First-principles data

## an As dangling bond (backed by one As, one Ga and one In) with added NH2 near the interface of Al2O3 on As-terminated In0.5Ga0.5As(001), 1.3 Å into the In0.5Ga0.5As from interface 2, the lower As-terminated (001) face of In0.5Ga0.5As against Al2O3
HSE results
remark: one site in one model; the site was built around H, so may be tight; a lower structure may be missing; the passivant also bonds to other atoms; its depth differs with its charge; not checked against measurements
passivation energy relative to molecular N2 and H2, EF at In0.5Ga0.5As mid-gap, negative when exothermic: -1.00 eV
energy of passivation by NH3 with release of 1/2 H2 (exothermic if negative), Fermi level at mid-gap of In0.5Ga0.5As: 0.11 eV

## reaction Ir(EtCp)(cod)* → Ir(cod)* + (EtCp)* on Ir(100), cod: 1,5-cyclooctadiene
harmonic transition-state theory on RPBE//rev-vdW-DF2 results
remark: DFT didn't follow the whole path
log10 of the reverse rate constant in s⁻¹ at 300 °C, per site at unit coverages: -19.3
log₁₀ of the surface reaction probability per collision from the gas phase at 300 °C: -8.9

## orthorhombic IrTa (space group Pmma)
PBEsol + Boltzmann transport results
remark: the same calculation in r2SCAN missed its lab check; the phonons aren't converged; the lattice has imaginary phonons at 295 K in one or more functionals
phonon-limited electrical resistivity along a at 373 K: 57.8 uOhm cm
ρb(373 K), phonon-limited: 31.9 uOhm cm
phonon-limited electrical resistivity along c at 373 K: 32.7 uOhm cm
directionally averaged electron-phonon resistivity at 373 K: 37.9 uOhm cm

## polar orthorhombic (Pca21) HfO2 with Gd on 6.25% of the cation sites and compensating vacancies on 1.56% of the O sites, (111) film at 0% biaxial strain, one quasi-random Hf30Gd2O63 cell, lowest unconstrained path found for polarization reversal in 32 formula units
HSE06 on r2SCAN+rVV10 geometries results
remark: not checked against measurements
polarization switching barrier: 44.3 meV per formula unit

## 6.25 cat.% La + 6.25 cat.% Sc co-doped tetragonal ZrO2 (P42/nmc) with compensating O vacancies on 3.12% of O sites, zero pressure, one Zr28La2Sc2O62 SQS
GGA-PBEsol results
remark: not checked against measurements; the tetragonal cell is distorted, and is tetragonal only on average; the atoms moved further after the cell was relaxed, which leaves some stress
pseudocubic short-axis length: 5.109 Å
second-longest pseudocubic lattice parameter: 5.110 Å
max(apc, bpc, cpc): 5.165 Å

## InGaZnO4 quenched into the amorphous state at 3 K ps⁻¹, O atom (neighbours Ga at 1.77 Å (which has 3 O), Zn at 1.96 Å (4 O), In at 2.19 Å (5 O); 3.48 Å from the defect) at an O vacancy (charge +2; the missing O was bonded to 1 Ga and 2 Zn; nearest metals Zn at 2.2 Å, Ga at 2.7 Å, Zn at 2.8 Å, Zn at 3.0 Å and Ga at 3.5 Å)
HSE06 ΔSCF on r2SCAN geometries results
remark: not checked against measurements; a learned potential made the glass; includes a lasting rearrangement of the glass; without the cell's charged background, about 0.2 eV higher per unit of positive charge
XPS chemical shift ΔEb of the O 1s level relative to its mean in the defect-free film: 0.65 eV

## excess sulfur atom in a-TiSi, mean of per-cell values, not corrected for tunneling
r2SCAN + harmonic transition-state theory results
remark: not checked against measurements; a site's energy may be too low, if the glass itself settled; a most stable site has a host atom moved to another place, and a lower one may have been missed; one hop may have a higher saddle; an unconverged hop may be higher; for H in metallic glasses such barriers are mostly above the measured ones; a learned potential made the glass; may be off by several orders of magnitude
log₁₀[D(25 °C)/(m²/s)]: -55.1
log₁₀[D(100 °C)/(m²/s)]: -45.4
log₁₀[D(400 °C)/(m²/s)]: -28.1

## amorphous InZnO_x (In/Zn = 5/1), O atom (of a hydroxyl; neighbours In at 2.18 Å (which has 6 O), In at 2.19 Å (5 O), In at 2.32 Å (6 O); H at 0.983 Å; 0.98 Å from the defect) at interstitial H (charge +1; as a hydroxyl; nearest metals Zn at 2.3 Å, In at 2.4 Å, In at 2.4 Å, In at 2.6 Å and In at 3.7 Å), broadening of 1 eV, energy axis shifted so the ZnO peak matches experiment
LAK with a full core hole on r2SCAN geometries results
remark: such values missed their lab check; a learned potential made the glass
O K-edge onset energy (σ = 0.25 Mb): 533.18 eV
center of gravity of the O K-edge absorption from 528 to 548 eV: 539.48 eV
location of the 1st of 2 maxima in the O K-edge absorption cross-section: 535.9 eV
absorption peak position E_peak at the O K edge (peak 2 of 2): 540.5 eV

## the gas-phase dissociative ionization e⁻ + Ti(NMe2)2 → Ti(NMe2) + NMe2⁺ (rearranged) + 2 e⁻
ωB97M-V//ωB97X-D3(BJ) results
remark: not checked against measurements; a ground state's spin is unsure
thermochemical threshold Eth(0 K): 9.21 eV

## elementary step AlH2(CH3O)* → AlH(CH3O)* + H* on D0₂₃-type ZrAl3(110) with Al termination
harmonic transition-state theory on r2SCAN+rVV10//rev-vdW-DF2 results
remark: the same calculation in rev-vdW-DF2 missed its lab check on barriers
log10 of the forward rate coefficient in s⁻¹ at 200 °C: 10.5
log10 of the forward rate coefficient in s⁻¹ at 300 °C: 11.0
log10 of the forward rate coefficient in s⁻¹ at 400 °C: 11.4
log10 of the reverse rate constant in s⁻¹ at 300 °C, per site at unit coverages: 11.8
log₁₀ of the surface reaction probability per collision from the gas phase at 300 °C: 0.0

## Mo substituting for Si near the interface of amorphous SiO2 on single-layer MoS2, 6.9 Å from interface 2 in a-SiO2, coordinated by 4 O
HISS results
remark: one site in one model; one charge is only metastable; includes a wider rearrangement of the stack; the same calculation in HSE06 missed its lab check
trap energy above the valence band of 1L MoS2, 0/-1 transition: 4.09 eV

## amorphous SiO2 with a surface OH density of 4.1 nm⁻², reaction O-H* + O-In(OH)2* → (O)2In(OH)* + H2O (condensation; following O-H* + InMe3 → O-InMe2* + CH4 and then O-InMe2* + H2O → O-InMe(OH)* + CH4 and then O-InMe(OH)* + H2O → O-In(OH)2* + CH4; the grafted In is bonded to one O and one OH of the surface), in-plane supercell area of 1.45 nm²
HSE06-D3(BJ)//r2SCAN+rVV10 with a CCSD(T) cluster correction results
remark: not checked against measurements; one patch of a glass that a learned potential made
energy barrier: 0.33 eV
reverse barrier from the adsorbed products: 0.25 eV
overall barrier for reaction and desorption, taken as the largest uphill energy difference from any earlier to any later state: 0.95 eV